Simulation summary

Calculations on a sheet of GeBi₂Te₄ (#160) (1 layer) with r²SCAN+rVV10 (remark: doubtful) yield an electron affinity of 4.13 eV.
With PBE+D3(BJ), we obtain for a sheet of GaInO₂ (#156) (2 layers) (remark: doubtful) a cleavage energy of 0.32 J/m2.
Calculations on Ru substituting for Co in fluorite-type CoSi2 (Fm-3m) (1 in 8) with PBE (remark: doubtful: it includes the strain energy of another functional's geometry) yield a substitution energy of 0.89 eV.
Calculations on a La dopant on a Sr site (La_{Sr}) in SrBaO₂ (#12) (under -3.6% of biaxial strain in the (11-20) plane ({110} on the underlying cubic axes), 11.1% La) with PBEsol yield a lattice constant a of 6.278 Å, a lattice constant b of 3.839 Å, a lattice constant c of 6.308 Å, a mean distance from the doped site to its 6 nearest neighbours of 2.458 Å and a change in volume per atom of -0.377 %.
With r²SCAN, we obtain for the (101̄0) surface of Hg₂Na (#191) (17.9 Å film) a work function of 3.81 eV.
Calculations on a sheet of NiBr2 (R-3m) (2 layers) with r²SCAN+rVV10 yield a magnetic moment of 0.67 μB/atom.
With PBE, we obtain for Co₄Ir (#12) a formation energy of 0.05 eV/atom.
Calculations on the (100) surface of FeB-type HfSi (Pnma) (13.6 Å film) with MACE-MPA-0 (machine-learned potential) yield a surface energy of 2.28 J/m2.
With PBEsol, we obtain for the (110) surface of Al₂CuTi (#123) (8.1 Å film) a work function of 4.24 eV.
With PBEsol, we obtain for MoMgPb₂O₆ (#87) a density of 8.414 g/cm³, a mean distance to the nearest neighbour of 2.071 Å, a lattice constant a of 5.567 Å, a lattice constant c of 8.032 Å and a mean distance from Pb to its 12 nearest neighbours of 2.810 Å.
Calculations on the (001) surface of tritantalum pentanitride (Ta₃N₅) (#63) (15.5 Å film) with PBE yield a mean distance to the nearest neighbour of 1.978 Å, a distance between the film's outermost nuclei of 14.33 Å and a shortest distance between two atoms of 1.857 Å.
Calculations on the (010) surface of Ge₂N₂O (#36) (5.8 Å film) with WC yield an electron affinity of 4.98 eV.
Calculations on a neutral Ti monovacancy (V_{Ti}) (site 1 of 2) in Ti₃LiS₆ (#164) (30-atom cell) with PBE+D3(BJ) yield a mean outward shift of the defect site's first shell of neighbours of -0.025 Å and a largest shift of a host atom of 0.057 Å.
With r²SCAN, we obtain for Zn₂SiGeN₄ (#7) a hole mass (harmonic mean over directions) of 1.054 m_e.
Calculations on the (11-20) surface of Pd2SeTe (P-6m2) (4.1 Å film) with PBE yield a surface energy of 0.38 J/m2.
With PBE, we obtain for dinickel boride (Ni₂B) (#140) a lattice constant a of 4.974 Å and a lattice constant c of 4.267 Å. As measured, it has a = 4.99, c = 4.244 Å (CuAl2 type).
With PBEsol, we obtain for the (010) surface of PdNiGe2 (Pmc21) (12.0 Å film) a density of states within about 0.2 eV of the Fermi level of 0.484 states/eV per atom.
Calculations on the (111) surface of fcc nickel (6.0 Å film) with PBE yield a work function of 5.08 eV. Experiment gives it a work function of 5.35 eV (fcc, single crystal, (111) face, photoemission).
Calculations on perovskite BaZrS3 (Pnma) with PBE yield a volume of 25.3 Å³/atom.
With revPBE, we obtain for the (101) surface of Mn₂CsP₂ (#139) (3.6 Å film) (remark: doubtful) a density of states within about 0.2 eV of the Fermi level of 0.291 states/eV per atom and a spin polarisation near the Fermi level of -37.93 %.
With PBE, we obtain for an O dopant on a N site (O_{N}) (site 6 of 7) in Al₂InSc₄N₇ (#160) (4.76% O) a lattice constant a of 3.140 Å, a lattice constant c of 53.42 Å, a mean distance from the doped site to its 6 nearest neighbours of 2.276 Å and a change in volume per atom of -0.210 %.
With HSE06@PBE, we obtain for the (112̄0) surface of AlBN₂ (#160) (5.7 Å film) a theoretical band gap of 3.88 eV.
Calculations on the (112̄0) surface of α-aluminium hydride (9.0 Å film) with revPBE+D3(BJ) yield an ionization potential of 6.69 eV.
With PBE+D3(BJ), we obtain for a sheet of germanium(IV) sulfide (GeS₂) (#137) (2 layers) a cleavage energy of 0.32 J/m2.
Calculations on the (112̄0) surface of WC-type molybdenum mononitride (#187) (10.0 Å film) with r²SCAN yield a surface energy of 2.04 J/m2.
Calculations on a (10-10) film of ZnTe (about 7 Å thick, with S for the outermost Te) with GLLB-SC yield a theoretical smallest direct gap of 3.031 eV.
Calculations on a Sn dopant on a Ge site (Sn_{Ge}) in GeSi₅ (#2) (1 in 4) with SCAN (remark: doubtful: it includes the strain energy of another functional's geometry) yield a substitution energy of 0.67 eV.
Calculations on the (010) surface of NiCoB₂ (#38) (4.4 Å film) with LDA (remark: doubtful: it includes the strain energy of another functional's geometry) yield a surface energy of 3.46 J/m2.
Calculations on the (110) surface of CdMn₂Si (#123) (7.7 Å film) with PBEsol yield a magnetic moment of 1.24 μB/atom.
Calculations on the (112̄0) surface of ZnHgSeTe (#156) (6.4 Å film) with LDA yield an electron affinity of 3.70 eV.
Calculations on a neutral Cd monovacancy (V_{Cd}) in ZnCd₂S₃ (#44) (30-atom cell) with r²SCAN yield a mean outward shift of the defect site's first shell of neighbours of -0.085 Å and a largest shift of a host atom of 0.174 Å.
Calculations on the (100) surface of PtTiSi₂ (#31) (8.1 Å film) with PBEsol yield a density of states within about 0.2 eV of the Fermi level of 0.506 states/eV per atom.